Simulation summary

crystal & symmetry & system & method & remark & result \\
\hline
ordered Mg$_{0.5}$Cd$_{0.25}$Hg$_{0.25}$Te & Pm, #6 & neutral point defect V$_\text{Mg}$ (site 2 of 2), 32-atom cell & HSEsol & doubtful: the k-mesh, or the interpolation on it, may be too coarse & theoretical maximum gap around the Fermi energy 1.078 eV; M$_{tot}$ per cell 2 μB; maximum local spin moment 0.133 μB \\
rocksalt MgO & - & point defect As$_\text{O}$, 1 in 27 & PBE & - & M$_{tot}$ per cell 0.999 μB; maximum local spin moment 0.321 μB \\
NbMoReS6 & Cm & sheet, 2 layers & PBE+D3(BJ) & doubtful & electron affinity (EA) 4.46 eV \\
SnGe7 & Amm2 & neutral Ge vacancy (site 3 of 5), 32-atom cell, Sn-rich & SevenNet-0 (machine-learned potential) & - & ΔE$_{f}$ 0.61 eV \\